{"compound": "wurtzite AlN", "space_group": "P63mc", "system": "Co on Al's site, charge -1, spin 3/2, about C3v symmetry, nucleus: N with 3 Al at 1.84 to 1.86 Å and 1 Co at 2.02 Å, 2.02 Å from the atom with the most spin, mean of 3 alike", "method": "PBEsol on HSE06 geometries", "¹⁴N isotropic hyperfine coupling constant [MHz]": 3.40, "¹⁴N anisotropic hyperfine constant b (A∥ = a + 2b) [MHz]": 1.09, "quadrupolar coupling constant CQ for nitrogen-14 [MHz]": 0.55, "Voronoi spin population of the atom [electrons]": 0.106}
{"compound": "hexagonal BN", "system": "O substituting for N paired with Si substituting for B, at the measured lattice, charge +1, spin 1/2, about Cs symmetry, nucleus: N with 2 B at 1.43 to 1.44 Å and 1 Si at 1.68 Å, 1.68 Å from the atom with the most spin, mean of 2 alike", "method": "r²SCAN on HSE06 geometries", "remark": "in a test radical the isotropic part was over 25% off the all-electron value", "¹⁴N isotropic hyperfine coupling constant [MHz]": 20.0, "¹⁴N anisotropic hyperfine constant b (A∥ = a + 2b) [MHz]": 3.83}
{"compound": "GaN", "system": "Rh substituting for Ga, charge 0, spin 1, about C3v symmetry, nucleus: N with 4 Ga at 1.94 to 1.95 Å, 4.93 Å from the atom with the most spin, mean of 6 alike", "method": "DD-PBE0 on HSE06 geometries", "¹⁴N isotropic hyperfine coupling constant [MHz]": 1.96, "¹⁴N anisotropic hyperfine constant b (A∥ = a + 2b) [MHz]": 0.33, "quadrupolar coupling constant CQ for nitrogen-14 [MHz]": -0.19, "Voronoi spin population of the atom [electrons]": 0.012}